Calculated properties

Al2InLuO6 in R3 was studied in r²SCAN (remark: doubtful: it includes the strain energy of another functional's geometry), where its formation enthalpy equals -3.00 eV atom⁻¹.

FeAl2F9 in P-3m1 was studied in PBE, where its formation enthalpy equals -3.06 eV atom⁻¹.

Within PBE+D3(BJ), Ge2SiP3 in Cm is found to have a formation enthalpy of -0.05 eV atom⁻¹.

Within PBEsol, In2GaAlO6 in R3 is found to have a formation enthalpy of -2.07 eV atom⁻¹.

Y2SrB2O7 in R32 was studied in revTPSS (remark: doubtful: it includes the strain energy of another functional's geometry), where its formation enthalpy equals -2.93 eV atom⁻¹.

SnCoSc in Fmmm was studied in PBEsol, where its formation enthalpy equals -0.30 eV atom⁻¹.

Al7Te10 in R32 was studied in PBE+D3(BJ) (remark: doubtful: it includes the strain energy of another functional's geometry), where its formation enthalpy equals -0.36 eV atom⁻¹.

ZnCd2STe2 in P3m1 was studied in PBEsol, where its formation enthalpy equals -0.44 eV atom⁻¹.

Within r2SCAN+SOC, Bi2SSeTe in R3m (remark: doubtful: it includes the strain energy of another functional's geometry) is found to have a formation enthalpy of -0.31 eV atom⁻¹.

Within PBE, monoclinic rubidium tantalate (remark: doubtful: it includes the strain energy of another functional's geometry) is found to have a formation enthalpy of -2.59 eV atom⁻¹.

AgCu2Sn in Pmn21 was studied in r²SCAN (remark: doubtful: it includes the strain energy of another functional's geometry), where its formation enthalpy equals 0.10 eV atom⁻¹.

NiFe4 in I4/mmm was studied in PBE, where its formation enthalpy equals 0.02 eV atom⁻¹.

Within LDA, CoAg in R-3m (remark: doubtful: it includes the strain energy of another functional's geometry) is found to have a formation enthalpy of 0.56 eV atom⁻¹.

SnSiO4 in C2221 was studied in r²SCAN, where its formation enthalpy equals -2.21 eV atom⁻¹.

ZnCaF4 in Cmmm was studied in PBEsol, where its formation enthalpy equals -3.08 eV atom⁻¹.

Bi4P4Te3S3 in P2/m was studied in PBEsol, where its formation enthalpy equals 0.08 eV atom⁻¹.

Within r2SCAN+D4+SOC, Ga2AlN3 in Imm2 (remark: doubtful: it includes the strain energy of another functional's geometry) is found to have a formation enthalpy of -1.03 eV atom⁻¹.

Within MACE-MPA-0 (machine-learned potential), CoMnP in P-62m is found to have a formation enthalpy of -0.65 eV atom⁻¹.

GeSiCSn in P3m1 was studied in PBE+rVV10L (remark: doubtful: it includes the strain energy of another functional's geometry), where its formation enthalpy equals 0.38 eV atom⁻¹.

Within r²SCAN, GeSnO4 in P21/c is found to have a formation enthalpy of -1.81 eV atom⁻¹.

Within PBEsol, HfZrS4 in P2/m (remark: doubtful: it includes the strain energy of another functional's geometry) is found to have a formation enthalpy of -1.60 eV atom⁻¹.

Within r2SCAN+D3(BJ), TiZrHf2O8 in C222 is found to have a formation enthalpy of -3.64 eV atom⁻¹.

Within PET-OMAD-S (machine-learned potential), W3TaMo2B2P2 in Pm is found to have a formation enthalpy of -0.36 eV atom⁻¹.

ZrSSe in P3m1 was studied in PET-OMAD-S+D3(BJ) (machine-learned potential), where its formation enthalpy equals -1.51 eV atom⁻¹.